Simulation summary

Within hybrid DFT (HSE06), a Nb_Si center in Si (charge -1, spin 1, about Td symmetry, nucleus: Si with 3 Si at 2.34 Å and 1 Nb at 2.50 Å, 2.5 Å from the atom with the most spin, mean of 4 alike) (remark: the isotropic part lacks core polarization) is found to have a ²⁹Si A-tensor principal component of least magnitude of 30.5 MHz, a median-magnitude eigenvalue of A(²⁹Si) of 30.5 MHz and a ²⁹Si A-tensor eigenvalue of greatest magnitude of 32.9 MHz. Within hybrid DFT (HSE06), a nearest-neighbor V_C–N_C pair in 3C-SiC (3C polytype, charge 0, spin 1/2, about Cs symmetry, nucleus: Si with 4 C at 1.88 to 1.89 Å, 3.05 Å from the atom with the most spin, mean of 2 alike) (remark: the isotropic part lacks core polarization) is found to have a ²⁹Si A-tensor principal component of least magnitude of -8.05 MHz, a median-magnitude eigenvalue of A(²⁹Si) of -8.24 MHz and a ²⁹Si A-tensor eigenvalue of greatest magnitude of -12.2 MHz.